When SrF2 (Fm-3m) is measured, the ionisation energy is 10.96 eV (printed as work function, Fermi energy plus half the gap). LAK predicts that a (311)-oriented surface of cubic SrF2 (Fm-3m, No. 225) (film thickness 13.9 Å) (remark: doubtful: the cell's symmetry or starting geometry may have kept it from a lower structure) has an ionization potential (IP) of 7.20 eV. DFT-PBEsol predicts that a (010)-oriented surface of NiAl3 (P21/m, No. 11) (film thickness 8.6 Å) has a WF of 4.28 eV. DFT-PBE gives ordered Hf0.5Zr0.5SiO4 (I-4m2, No. 119) a unit-cell edge length a of 6.649 Å and a length of lattice vector c of 6.018 Å. DFT-r2SCAN predicts that NaYAgIn (P4mm) (remark: doubtful) has a mean Fermi velocity ⟨vF⟩ of 4.040 10⁵ m/s. GFN1-xTB (tight binding) gives B2AsN (P-4m2, No. 115) a Debye temperature from elastic constants of 916.0 K. DFT (LDA) predicts that a V_Hf^0 center in ordered Hf0.5Ti0.5N (P-6m2, No. 187) (36-atom supercell) has a N(E) within ~0.4 eV of EF of 0.306 states/eV per atom. DFT-PBE predicts that a thin (110)-oriented layer of InAs (roughly 9 angstroms thick) has a theoretical Eg (direct) of 0.870 eV. DFT-r2SCAN predicts that HfZrC (Pmn21, No. 31) has a unit-cell edge length a of 3.383 Å, a unit cell dimension b of 5.458 Å and a length of lattice vector c of 5.453 Å. DFT (LDA) predicts that an isolated sheet of NbWS4 (Cm, No. 8) (1L nanosheet) has a WF of 6.19 eV. DFT (LDA) gives a (110)-oriented surface of RuIrNiCu (Pmm2, No. 25) (film thickness 8.7 Å) a WF of 5.41 eV. DFT-r2SCAN predicts that ordered Ta0.75Nb0.25 (Fm-3m, No. 225) has a N(E) within ~0.4 eV of EF of 1.259 states/eV per atom. DFT (LDA) predicts that a V_Bi^0 center (next to 3 Ga and 1 In) in InGa2SbBi2 (P3m1, No. 156) (24-atom supercell) has a N(E) within ~0.4 eV of EF of 0.235 states/eV per atom.